First-principles data

Task: estimate the SCAN result for V3GaN [Cmcm] (remark: doubtful: it includes the strain energy of another functional's geometry).
Answer: formation energy -0.8 eV per atom